Computed values

Task: estimate the DFT (PBEsol) result for indium replacing germanium (In_Ge) (next to 3 Ir and 6 Mg) in MgIrGe (P6̄2m) (substitution level 1/9).
Answer: DOS near EF (about ±0.4 eV) 0.334 states/eV per atom

Q: What does r2SCAN meta-GGA give for manganese replacing chromium (Mn_Cr) in Cr₃Si (Pm3̄n) (substitution level 1/24)?
A: The DOS near EF (about ±0.4 eV) is 0.674 states/eV per atom.

Q: What does HISS give for the neutral silver vacancy (V_Ag) in Ag₂TcI₆ (R3̄) (supercell size: 36 atoms)?
A: The DOS near EF (about ±0.4 eV) is 0.629 states/eV per atom.

Task: estimate the DFT (PBEsol) result for Y3Cu4Ge4 (Immm).
Answer: DOS near EF (about ±0.4 eV) 0.240 states/eV per atom

Task: estimate the GFN1-xTB (tight binding) result for Nb₂MoReSe₈ (Pmm2) (remark: doubtful: it relaxed to a cell whose proportions differ from the given one's by over 8%).
Answer: DOS near EF (about ±0.4 eV) 0.642 states/eV per atom

Q: What does DFT (PBEsol) give for magnesium replacing aluminum (Mg_Al) (next to 3 C) in Al₈C₃N₄ (R3̄m) (substitution level 1/24)?
A: The DOS near EF (about ±0.4 eV) is 0.130 states/eV per atom.

Q: What does r2SCAN meta-GGA give for gallium replacing indium (Ga_In) in Sr₆In₂NF (Fm3̄m) (substitution level 1/8)?
A: The DOS near EF (about ±0.4 eV) is 0.611 states/eV per atom.

Task: estimate the vdW-DF2 result for Sr₂Mg₆Sn₃ (P6̄2m).
Answer: DOS near EF (about ±0.4 eV) 0.326 states/eV per atom

Q: What does DFT (PBEsol) give for tin replacing gallium (Sn_Ga) (4-fold site) in YRh₂Ga₂ (Cmme) (substitution level 1/12)?
A: The DOS near EF (about ±0.4 eV) is 0.506 states/eV per atom.

Task: estimate the HSE06 hybrid DFT result for a neutral palladium antisite on the titanium site (Pd_Ti) in TiPd₅Si (P4/mmm) (supercell size: 28 atoms).
Answer: DOS near EF (about ±0.4 eV) 0.244 states/eV per atom

Task: estimate the optB88-vdW result for chromium replacing tungsten (Cr_W) in WIrO₄ (Cmmm) (substitution level 1/4).
Answer: DOS near EF (about ±0.4 eV) 0.357 states/eV per atom, spin polarization near EF 11.03 %, net spin magnetisation per cell 1.801 μ_B and max. atomic spin moment ms 2.340 μ_B

Q: What does HSE06 hybrid DFT give for RuPtNi2Al4 (P4/mmm)?
A: The DOS near EF (about ±0.4 eV) is 0.276 states/eV per atom.